Calculated properties

When a Si atom (in ClH2Si; bonded to 2 H and Cl, and to O of the surface) of reacted SiH2Cl2 (split into ClH2Si (on O) and Cl (on In)) on In<sub>2</sub>O<sub>3</sub>(111) (bixbyite, clean surface) (coverage 0.56 per nm²) is calculated with r2SCAN ΔSCF on r2SCAN+rVV10 geometries (remark: its lab check passed, but had no case like this; other products may be lower), the Si 2p3/2 BE (vs. E<sub>vac</sub> of the adsorbate-free surface, one-point calibration to experiment) is 107.71 eV. When a 2-atom In cluster on Mo(110), with half a layer of O in threefold hollows (2×1) (lowest form found, unreacted with the surface) is calculated with RPBE (remark: the same calculation in r2SCAN+rVV10 missed its lab check), the binding energy per atom relative to isolated adatoms (positive = bound) is 0.02 eV, the binding energy of one atom to the rest of the adsorbed cluster, relative to an isolated adatom (positive if bound) is 0.03 eV and the per-atom atomisation energy of the adsorbed cluster into gas-phase atoms, leaving the clean slab is 2.06 eV. When a kink in the step along [-111] on the (211) surface of W [Im-3m] (unreconstructed, from the vicinal (15 7 10) surface with kinks 8.2 Å apart and terraces 11.7 Å wide) is calculated with PBEsol, the relaxation-induced lowering of the kink energy ε<sub>k</sub> is 199 meV and the broken-bond count per kink (kinked minus straight step, neighbour cut-off 3.28 Å) is 1.33. We ran HISS on F on N's site with added H near the interface of Si3N4 on the polar faces of GaN (1.2 Å into the GaN from interface 1, the Ga face, (0001), of GaN against Si3N4) (remark: one site in one model; its depth differs with its charge; the same calculation in HSE06 missed its lab check) and found that its +3/+1 trap level above the GaN valence band edge is 2.49 eV. When a C atom (bonded to 3 H and C; one of 4 alike) of intact adsorbed Hf(NEtMe)4 on bare MgO(100) (coverage 0.71 per nm²) is calculated with HSE06 ΔSCF on r2SCAN+rVV10 geometries (remark: its lab check passed, but had no case like this), the C 1s BE (vs. E<sub>vac</sub> of the adsorbate-free surface, one-point calibration to experiment) is 289.28 eV. We ran ωB97M-V//ωB97X-D3(BJ) on the gas-phase dissociative electron attachment e⁻ + Pd(NH2)(acac) → Pd(acac) + NH2⁻ (acac: acetylacetonato) (remark: not checked against measurements) and found that its minimum energy thermochemically required for the reaction at 0 K is 1.39 eV. We ran r2SCAN+rVV10 on the removal of one surface atom as SiCl4(g) on β-Si<sub>3</sub>N<sub>4</sub>(0001) surface bearing 6.0 NH<sub>2</sub> and 6.0 NH per nm², with 5.3 HCl per nm² adsorbed (1.50 nm² cell) (remark: not checked against measurements; an upper bound) and found that its ΔE<sub>removal</sub> at the most favorable site found, with any ligands drawn from the surface is 6.82 eV. We ran LAK on r2SCAN geometries on a Zn atom (neighbours O at 1.93, 1.98, 2.00 and 2.40 Å; H at 1.69 Å; nearest metal Ga at 2.92 Å; 1.69 Å from the defect) at interstitial H (charge -1; as H on metal; nearest metals Zn at 1.7 Å, In at 1.8 Å, Ga at 2.8 Å, In at 3.3 Å and In at 3.4 Å) in a-InGaZnO (In:Ga:Zn = 4:1:1) (remark: such values missed their lab check; a learned potential made the glass; usually not the lowest form at this charge) and found that its C_Q(⁶⁷Zn) is -21.6 MHz and its EFG asymmetry parameter η is 0.49. We ran r2SCAN+rVV10 on the reaction C-C + HBr → C-Br + H-C of one molecule with one C-C bond in hydrogen-containing amorphous carbon (36 at.% H, cell formula C<sub>96</sub>H<sub>54</sub>) (at one 1.58 Å bond picked for a low transition state, with the attacked C bonded to 1 H and 2 C, and the leaving C to 4 C at angles of 91°, 113° and 133° to the bond, at the transition state) (remark: the glass is a bond-switching model; the highest of 2 saddles) and found that its QTAIM charge of the attacked C center is -0.11 e, its Bader charge on the leaving C atom is -0.01 e, its Bader charge on the Br atom of the molecule is -0.46 e and its atoms-in-molecules (AIM) net charge of the transferred hydrogen is 0.28 e. We ran rev-vdW-DF2 on Rh(CH<sub>2</sub>CHCH<sub>2</sub>)<sub>3</sub> adsorbed on Rh(211) with a precoverage of 7.9 NH nm⁻² (1.78 nm² cell) (remark: an adsorbed state may be short-lived) and found that its Bader net charge Q<sub>ads</sub> is -0.39 e, its adsorption-induced work function change is 0.27 eV and its maximum harmonic vibrational wavenumber of the adsorbate is 3109 1/cm. We ran r2SCAN+rVV10 on a polar Pca2_1 ZrO<sub>2</sub>(001) slab between the O faces of two RuO<sub>2</sub>(100) electrodes shorted together (8 cation planes thick, rutile RuO2 strained to fit the film, abrupt single-domain model, polarization counted from cubic fluorite, polarized from bottom to top, with one O moved from the film's outermost layer into the electrode at the bottom interface, one per 80 Å², neutral cell, planes counted from the interface that the polarization points away from) (remark: not checked against measurements; an electrode reconstructed; the film's middle turned into the tetragonal phase) and found that its out-of-plane polar shift between the cation and anion sublattices at cation layer 2 is 0.13 Å, its out-of-plane polar shift between the cation and anion sublattices at cation layer 3 is 0.20 Å, its out-of-plane polar shift between the cation and anion sublattices at cation layer 4 is 0.20 Å, its out-of-plane polar shift between the cation and anion sublattices at cation layer 5 is 0.20 Å, its out-of-plane polar shift between the cation and anion sublattices at cation layer 6 is 0.20 Å and its out-of-plane polar shift between the cation and anion sublattices at cation layer 7 is 0.19 Å. We ran r2SCAN on a regular Si-O bond near the o-HfO<sub>2</sub>(100)/a-SiO<sub>2</sub> interface (0.6 Å into the amorphous SiO2 from interface 1, total charge 0, reaction: Si-O + H2 → Si-H + H-O) (remark: one path at one site in one model; may include a change elsewhere in the stack; not checked against measurements) and found that its energy change from the isolated neutral site and gaseous H<sub>2</sub> to the initial state is -0.07 eV, its apparent activation energy relative to the separated neutral site and gas-phase H<sub>2</sub> is 2.76 eV and its energy of the final state with respect to the neutral site plus free H<sub>2</sub> is 2.19 eV. When the gas-phase protolysis ScHCl2 + H2 → ScH2Cl + HCl is calculated with CCSD(T)//ωB97X-D3(BJ) (remark: the same calculation in ωB97M-V missed its lab check on transition metals' reaction enthalpies), the enthalpy change from reactants to products at 298 K is 219.3 kJ/mol. We ran rev-vdW-DF2 on the reaction Al(iPr-amd)(C2H5)2* → Al(iPr-amd)(C2H5)* + C2H5* on Al/Cu-terminated θ-CuAl2(101) (iPr-amd: N,N'-diisopropylacetamidinate) (remark: this method missed its lab check) and found that its transition-state energy relative to the adsorbed reactant is 0.37 eV and its E<sub>TS</sub> − E(gas-phase reactant) is -0.70 eV. When scandium substituting for aluminum paired with a nitrogen vacancy in aluminum nitride (charge 0, spin 1/2, about Cs symmetry) is calculated with r2SCAN on HSE06 geometries, the total spin-up minus spin-down population of the Al atoms is 0.43 electrons, the total spin-up minus spin-down population of the N atoms is 0.21 electrons and the total spin-up minus spin-down population of the Sc atoms is 0.36 electrons. When a free-standing rutile (P42/mnm) SnO<sub>2</sub>(100) slab with 6 cation layers (2×1 cell, with 3 HF taken up on each face per 30 Å² cell) is calculated with one-shot HSE06 on r2SCAN+rVV10 orbitals and geometries (remark: not checked against measurements; some molecules are loosely bound and turn easily; sensitive to the arrangement of H; the k-mesh can miss a band edge), the electron affinity measured from the bulk E<sub>C</sub> to the mean of the two surface vacuum levels is 6.79 eV. When CH<sub>3</sub>F* on Co/Si-terminated CoSi<sub>2</sub>(110) is calculated with RPBE//rev-vdW-DF2 (remark: the same calculation in rev-vdW-DF2 missed its lab check), the adsorption energy ΔE<sub>ads</sub> (exothermic negative) is 0.07 eV and the formation energy referenced to gas-phase CH<sub>4</sub>, HF and H<sub>2</sub> is 1.28 eV. We ran PBEsol on Ge at the symmetric [1-100] tilt grain boundary with (11-24) boundary plane in hcp Ru (one solute atom per 0.65 nm²) (remark: only its sign in r2SCAN was checked against measurements) and found that its change in Griffith work of interfacial separation per solute atom (Rice-Wang, negative if embrittling), solute at the energetically preferred site on either fracture surface is -1.68 eV. When a freestanding NW (wire axis ∥ [10-10], D = 0.82 nm) of ditantalum nitride [#164] (21 atoms per repeat, as Ta14N7) is calculated with r2SCAN (remark: not checked against measurements; magnetic here, unlike the bulk, perhaps spuriously), the per-atom excess energy E<sub>exc</sub> vs. bulk (0 K) is 1.248 eV atom⁻¹ and the (E − E<sub>bulk</sub>)/A at 0 K (A the nominal surface area) is 3.06 J m-2. We ran LAK ΔSCF on r2SCAN geometries on an In atom (neighbours O at 2.00, 2.04, 2.06 and 2.18 Å; nearest metal In at 3.30 Å; 2.56 Å from the defect) at interstitial H (charge +1; as a hydroxyl; nearest metals Zn at 2.4 Å, Zn at 2.4 Å, In at 2.6 Å, Ga at 2.7 Å and In at 2.9 Å) in a-InGaZnO (In:Ga:Zn = 5:1:6) (remark: not checked against measurements; a learned potential made the glass; without the cell's charged background, about 0.2 eV higher per unit of positive charge) and found that its In 3d XPS binding energy shift vs. the mean over In atoms in the defect-free film is 0.44 eV. When the band of the bend of CH bonded to two C and Ru (mixed with the C-C stretch of CH bonded to two C and Ru; umbrella of CH3 bonded to C; the highest in wavenumber of 5 such; 2 modes per cell) at the reacting site after the step O-H* + Ru(EtCp)2 → O-Ru(EtCp)* + EtCpH on hydroxylated α-Al2O3(0001), with 15.3 bridging OH per nm² (1.4 nm² cell) is calculated with rev-vdW-DF2 (remark: not checked against measurements; the product may have lower forms), the IR intensity per cell with the field normal to the surface is 0.3 km/mol. We ran HSE06 at r2SCAN's lattice on nitrogen substituting for phosphorus paired with oxygen substituting for phosphorus in gallium phosphide (charge +1, Cs symmetry, local vibrational mode: the 2nd highest of 6) and found that its harmonic vibrational frequency (64-site supercell, single k-point) is 473 1/cm. When an O atom (neighbours Ga at 1.89 Å (which has 5 O), In at 2.14 Å (6 O), In at 2.21 Å (6 O), In at 2.37 Å (5 O)) in a-InGaZnO (In:Ga:Zn = 3:1:2) (defect-free, quenched sample 7, 1 eV broadening, energy scale calibrated to ZnO's measured peak) is calculated with r2SCAN with a full core hole (remark: such values missed their lab check; a learned potential made the glass), the oxygen K-edge XAS onset (0.25 Mb cross-section threshold) is 531.86 eV, the centroid energy of the O K-edge absorption spectrum between 528 and 548 eV is 538.57 eV, the X-ray absorption peak energy E<sub>p</sub> (O K edge, 1st of 3 peaks) is 533.8 eV, the position of the 2nd of 3 oxygen K-edge absorption peaks is 536.0 eV and the O K-edge XANES peak position (peak 3 of 3) is 538.8 eV. We ran LAK ΔSCF on r2SCAN geometries on an In atom (with a share of the trapped electrons; neighbours O at 2.17, 2.20 and 2.29 Å; nearest metal In at 2.92 Å; 4.08 Å from the defect) at an O vacancy holding one H (charge -1; as H on metal; the missing O was bonded to 2 In and 2 Ga; nearest metals Ga at 1.8 Å, In at 2.4 Å, Ga at 2.5 Å, In at 3.1 Å and In at 3.3 Å) in a-InGaZnO (In:Ga:Zn = 2:3:1) (remark: not checked against measurements; a learned potential made the glass; it may ionize in a larger cell; metals trap two of the electrons, and in HSE06 such forms are almost never as stable as charge +1; without the cell's charged background, about 0.2 eV higher per unit of positive charge) and found that its In 3d XPS binding energy shift vs. the mean over In atoms in the defect-free film is -0.51 eV. We ran RPBE-D3//r2SCAN+rVV10 on OH adsorbed on InP(100)-(2×2), ending in P dimers with one H each (coverage 0.72 per nm², intact) (remark: not checked against measurements; a bond of the surface opens) and found that its adsorbate binding energy E<sub>b</sub> (more negative = stronger binding) is -2.33 eV. We ran r2SCAN on Zn on Si's site next to interstitial Cr in diamond cubic Si [Fd-3m] (in its lowest form at each charge) and found that its trap level E<sub>t</sub> − E<sub>v</sub> (0/-1) is 0.67 eV, its dε(0/-1)/dP, referenced to the VBM is -1 meV/GPa and its pressure coefficient of the depth of the (0/-1) charge transition level below the conduction band edge is -16 meV/GPa. When a vacancy of O next to interstitial H in wurtzite BeO [P63mc] (charge -3, C1 symmetry, atom: the defect's H, with 2 Be as neighbours) is calculated with r2SCAN, the on-site force constant along the stiffest axis (all other atoms fixed) is 15.2 eV/Å², the on-site IFC (intermediate axis, other atoms fixed) is 10.5 eV/Å², the smallest eigenvalue of the on-site force-constant matrix with all other atoms held fixed is 5.11 eV/Å² and the harmonic ZPE(H) − ZPE(D) is 87 meV. We ran r2SCAN on In at the coincidence interface of Cu(111) with Ti(0001) (most stable site, one solute atom per 0.66 nm², matched at 4:3 surface cells, rotated by 30°, Ti strained by -0.6% and -0.6%) (remark: an idealized interface, with no sites tried inside the Ti) and found that its shortest In–Cu interatomic distance involving the solute is 2.53 Å, its shortest In–Ti interatomic distance involving the solute is 2.72 Å, its Hirshfeld magnetic moment of the In solute is 0.00 μB and its Voronoi volume of the In solute is 14.0 Å^3. When the gas-phase dissociative ionization e⁻ + CrO2(OiPr)2 → CrO(OiPr)2 + O⁺ + 2 e⁻ is calculated with PBE0-D3(BJ)//ωB97X-D3(BJ) (remark: not checked against measurements; the double hybrid and the other functionals disagree), the minimum energy thermochemically required for the reaction at 0 K is 18.03 eV. When the gas-phase protolysis RuF5 + HBr → RuBrF4 + HF is calculated with CCSD(T)//ωB97X-D3(BJ) (remark: the same calculation in ωB97M-V missed its lab check on transition metals' reaction enthalpies), the enthalpy change from reactants to products at 298 K is -99.3 kJ/mol. When fluorine interstitial close to the amorphous Al<sub>2</sub>O<sub>3</sub>/amorphous InGaZn<sub>4</sub>O<sub>7</sub> interface (3.7 Å into the amorphous Al2O3 from interface 1, bonded to 1 Al at charge +1, bonded to 2 Al at charge -1, Fermi level at the VBM of amorphous InGaZn4O7, against F2 molecules) is calculated with r2SCAN (remark: one site in one model; not checked against measurements), the formation energy for a defect charge of -1 is -1.40 eV. When one Ne atom in amorphous-phase InGaZnO<sub>4</sub> is calculated with PBE0-D3(BJ) on r2SCAN+rVV10 geometries (remark: not checked against measurements; a learned potential made the glass), the solution energy E<sub>sol</sub> at the lowest-energy site (gas-phase reference, negative = bound, median over 5 simulation cells) is 0.63 eV.